DFT results

At the r2SCAN with spin–orbit coupling level, p-type transport in zircon-type HoVO₄ shows an absolute Seebeck coefficient S(T = 900 K) at doping level N = 1e+18 cm⁻³ of 875 uV/K, an absolute Seebeck coefficient S(T = 900 K) at doping level N = 1e+19 cm⁻³ of 677 uV/K, an absolute Seebeck coefficient S(T = 900 K) at doping level N = 1e+20 cm⁻³ of 479 uV/K and an absolute Seebeck coefficient S(T = 900 K) at doping level N = 1e+21 cm⁻³ of 284 uV/K.
At the r2SCAN+U level, orthorhombic perovskite CaVO₃ shows an average linear TEC at T = 1000 K of 9.5 ppm/°C.
At the r2SCAN with spin–orbit coupling level, MgGeSb2 in I-42d (remark: The undoped crystal's own electrons and holes change the coefficient by 10 μV/K or more up to 10¹⁸ per cm³ at 600 K and up to 10¹⁹ at 900 K, and the second set's often at heavier doping and lower temperature too. Those values hang on the gap, and on giving electrons and holes the same relaxation time. r2SCAN usually makes a gap too narrow. HSE06 gives these bands a gap of 0.87 eV) shows an electrical conductivity per relaxation time σ/τ of the undoped material at room temperature of 9.3e-06 ×10¹⁸ per Ω m s, an electrical conductivity per relaxation time σ/τ of the undoped material at 600 K of 0.013 ×10¹⁸ per Ω m s and an electrical conductivity per relaxation time σ/τ of the undoped material at 900 K of 0.19 ×10¹⁸ per Ω m s.
At the HSE06 with spin–orbit coupling level, conduction electrons in Sr₃Lu₂O₆ (strontium lutetium oxide) in I4/mmm shows an absolute Seebeck coefficient S(T = 600 K) at doping level N = 1e+18 cm⁻³ of -471 uV/K, an absolute Seebeck coefficient S(T = 600 K) at doping level N = 1e+19 cm⁻³ of -277 uV/K, an absolute Seebeck coefficient S(T = 600 K) at doping level N = 1e+20 cm⁻³ of -119 uV/K and an absolute Seebeck coefficient S(T = 600 K) at doping level N = 1e+21 cm⁻³ of -57 uV/K.
At the r2SCAN+rVV10 and r2SCAN level, TlAgTeO3 in Iba2 (remark: signs depend on the cell's orientation) shows an e15 of 0.03 C m⁻², an e24 of -0.04 C m⁻², an e31 of -0.24 C m⁻², an e32 of -0.01 C m⁻² and an e33 of -1.02 C m⁻².
At the HSE level, Y₂GeTaN₅ in Cmc2₁ shows an optical dielectric constant of 7.71, an index of refraction (n) of 2.78, a refractive index anisotropy (Δn) of 0.288, a reflectance in the transparent region below the gap of 0.221 and an electronic polarizability volume of 17.9 Å³ per formula unit.
According to r²SCAN, IrSbS in Pca2₁ has a vib. free energy (50 K) of 39 meV/atom, a vib. free energy (100 K) of 37 meV/atom, a vib. free energy (200 K) of 23 meV/atom, a vib. free energy (298 K) of -2 meV/atom, a vib. free energy (600 K) of -118 meV/atom and a vib. free energy (1000 K) of -331 meV/atom.
At the r²SCAN level, NdZnAsO in P4/nmm (600 K) shows a 50% thermal conductivity accumulation frequency at 100 nm grain size of 76 cm⁻¹ and a 90% thermal conductivity accumulation frequency at 100 nm grain size of 404 cm⁻¹.
At the r²SCAN level, ZnSnF₆ (zinc tin fluoride) in R3̄ (600 K) shows a median mean free path Λ of thermal energy carriers of 6.5 nm, a κ-weighted median phonon speed of 2.7 km s⁻¹ and a median phonon lifetime (heat-carrying modes) of 2.4 ps.
At the r2SCAN with spin–orbit coupling level, holes in rock-salt CaSe in Fm-3m shows an absolute Seebeck coefficient S(T = 300 K) at doping level N = 1e+18 cm⁻³ of 485 uV/K, an absolute Seebeck coefficient S(T = 300 K) at doping level N = 1e+19 cm⁻³ of 289 uV/K, an absolute Seebeck coefficient S(T = 300 K) at doping level N = 1e+20 cm⁻³ of 118 uV/K and an absolute Seebeck coefficient S(T = 300 K) at doping level N = 1e+21 cm⁻³ of 33 uV/K.
According to r²SCAN, AgZnRhF6 in P-31c (at 300 K) has a 50% thermal conductivity accumulation frequency at 100 nm grain size of 50 cm⁻¹ and a 90% thermal conductivity accumulation frequency at 100 nm grain size of 171 cm⁻¹.
At the HSE06 with spin–orbit coupling level, Ba₂SnSbP in P2₁/m shows a lowest principal conductivity over scattering time at room temperature without doping of 0.012 ×10¹⁸ per Ω m s, a lowest principal conductivity over scattering time at 600 K without doping of 0.23 ×10¹⁸ per Ω m s and a lowest principal conductivity over scattering time at 900 K without doping of 0.67 ×10¹⁸ per Ω m s.
According to r²SCAN, PdAuF5 in P-1 (at 300 K) has a 100 × F_cubic/F_harmonic at classical thermal displacements of 21, a percent 4-phonon contribution to τ⁻¹ of heat-carrying phonons of 24 and a percent of lattice heat conduction due to interband phonon tunneling of 14.
According to r²SCAN, CaAl₂Sb₂O₇ in R32 (300 K) has a lattice thermal conductivity κ_L of 5.1 W m⁻¹ K⁻¹, a lattice contribution to thermal conductivity in the isotopically pure limit of 5.1 W m⁻¹ K⁻¹, a lattice thermal conductivity κ_L for 100 nm grains of 3.3 W m⁻¹ K⁻¹, a thermal diffusivity due to phonons of 2.5 mm²/s, a volumetric heat capacity at constant volume of 2.01 MJ/(m³ K) and a mode-heat-capacity-weighted average anharmonic linewidth as a percentage of frequency of 1.8.
At the r²SCAN level, NaTa₃O₈ (sodium tantalum oxide) in Ibam shows a √⟨u²⟩ per Cartesian component for Na at 0 K of 0.073 angstrom, a √⟨u²⟩ per Cartesian component for Ta at 0 K of 0.027 angstrom and a √⟨u²⟩ per Cartesian component for O at 0 K of 0.054 angstrom.
At the r2SCAN+rVV10 level, CsPr₂Ag₃Te₅ (cesium praseodymium silver telluride) in Cmcm shows a √⟨u²⟩ per Cartesian component for Cs at 298 K of 0.140 angstrom, a √⟨u²⟩ per Cartesian component for Ag at 298 K of 0.149 angstrom, a √⟨u²⟩ per Cartesian component for Pr at 298 K of 0.109 angstrom and a √⟨u²⟩ per Cartesian component for Te at 298 K of 0.110 angstrom.